Simulation summary

HSE06 predicts that ordered Mg0.2Zn0.4Cd0.4Te [P1] (remark: doubtful: it includes the strain energy of another functional's geometry) has an E_mix (ref. MgZn4Te5 and MgCd4Te5, both I-4) of 2.820 meV atom⁻¹.